Calculated properties

Task: estimate the HSEsol result for KPSn (space group P3m1, #156).
Answer: magnetic moment per atom 0.00 μB per atom